r2SCAN+rVV10 predicts that a polar o-phase (Pca21) HfO$_2$ (111) film with 5 layers of metal ions and vacuum on both sides (bulk P ∥ c, clean slab) (remark: not checked against measurements) has an energy of the crystal that it was cut from relative to the bulk monoclinic (P21/c) phase of 44.8 meV per cation and a vacuum level at the polarization's positive face minus that at its negative face of -2.23 eV.

PBEsol on r2SCAN+rVV10 geometries predicts that a substrate-free ZrO$_2$ film 2 cation layers thick, cut parallel to the (110) plane of the tetragonal P42/nmc crystal (indexed with a = 3.6 Å, b = 3.6 Å, c = 5.2 Å, 2 × (O → 2 F) per 26 Å² surface cell on each side) (remark: not checked against measurements) has an energy of the crystal that it was cut from relative to the bulk monoclinic (P21/c) phase of 78.7 meV per cation.

LDA on r2SCAN+rVV10 geometries predicts that a substrate-free Hf$_{0.5}$Zr$_{0.5}$O$_2$ film 7 cation layers thick, cut parallel to the (112) plane of the tetragonal P42/nmc crystal (Miller indices referred to a 3.6 × 3.6 × 5.2 Å cell, alternating Hf and Zr planes, clean surface) (remark: not checked against measurements) has an energy of the crystal that it was cut from relative to the bulk monoclinic (P21/c) phase of 84.7 meV per cation.